Computed values

| Formula | System | Method | Remark | Result |
|---|---|---|---|---|
| amorphous HfO2 with 6.7 OH per nm² | reaction [C2H5O]* + MoCl5 → Cl* + [C2H5O]MoCl4 at a full inhibitor layer of ethanol (bound by EtOH + OH* → C2H5O* + H2O; 5.9 per nm²), less one molecule per cell,, 1.19 nm² cell | optB88-vdW//r2SCAN+rVV10 | not checked against measurements; in the adsorbed product the ligand only bridges to the surface; one patch of a glass that a learned potential made | energy change of reaction from isolated reactants to adsorbed products -2.10 eV |
| amorphous SiOCN with 11% H (modelled as Si40O40N18C10H14) | reaction Si-N + NH3 → Si-NH2 + H-N of one molecule with one Si-N bond, lowest found in a search over such bonds | r2SCAN+rVV10 | this method missed its lab check on reaction energies; the glass is a bond-switching model | reaction energy relative to the gas-phase molecule and the pristine glass (negative = exothermic) -1.08 eV |
| HF* + O* → OH* + F* on Ru(0001) | - | optB88-vdW//rev-vdW-DF2 | not checked against measurements | energy change of the surface reaction, each species adsorbed on its own -0.09 eV |
| surface reaction CH$_{3}$CH(ads) + O(ads) → CH$_{2}$CH(ads) + OH(ads) on Mo(110) | - | r2SCAN+rVV10//rev-vdW-DF2 | not checked against measurements | energy change of the surface reaction, each species adsorbed on its own 0.42 eV |